Computed values

Formula, Space group, Functional, Lightness (L*), Color coordinate a*, Yellowness (b*), CIELAB chroma C*
LaAl4, I4/mmm, r2SCAN meta-GGA, 81, 3, -4, 5
Hf2NiPt, Amm2, r2SCAN meta-GGA, 77, 3, 1, 3
ScZrPd, Cmcm, r2SCAN meta-GGA, 81, 0.00, 4, 4
Ca3LaPd8, R3m, r2SCAN meta-GGA, 78, 4, 7, 8
Ta3MoCr8, P3m1, r2SCAN meta-GGA, 83, 0.00, -2, 2
ZnIn2Ga9, P4/mmm, r2SCAN meta-GGA, 94, 0.00, -1, 1
Ti3PdZn2, P4mm, r2SCAN meta-GGA, 81, -4, 9, 10
TaRhZn, P63/mmc, r2SCAN meta-GGA, 81, -2, 0.00, 2
La4GaTe2Se, P2/m, r2SCAN+rVV10, 60, 1, 9, 9
Cu2Au8In, C2/m, r2SCAN meta-GGA, 84, 7, 12, 14
Y3RhAg, C2/m, r2SCAN meta-GGA, 75, 2, 5, 5
HfCoAl3, Pnma, r2SCAN meta-GGA, 73, 3, -4, 5
Pd8PtTe2, C2/m, r2SCAN meta-GGA, 82, 2, 2, 2
HfTaMo, Imma, r2SCAN meta-GGA, 82, -1, -3, 3
CaNiSi3, I4mm, r2SCAN meta-GGA, 76, 0.00, -5, 5
Rh5Ga2Ge, Pbam, r2SCAN meta-GGA, 83, -1, 3, 3
YScPdPt, F-43m, r2SCAN meta-GGA, 76, -1, 20, 20
CaLa2RuC4, C2/m, r2SCAN meta-GGA, 71, 3, 5, 5
Zr2PdC, Cmcm, r2SCAN meta-GGA, 74, 6, 3, 7
ZnInGa4, C2/m, r2SCAN meta-GGA, 94, 0.00, 0.00, 0.00
Ba2Sr6PdAu, Fm-3m, r2SCAN meta-GGA, 82, -9, 17, 19
LaIrGe, P213, r2SCAN meta-GGA, 76, 0.00, 3, 3
Li2TiIr2ZnGa2, P-4m2, r2SCAN meta-GGA, 77, -4, -1, 5
SrLa2In3, P4/mmm, r2SCAN meta-GGA, 83, -2, 3, 4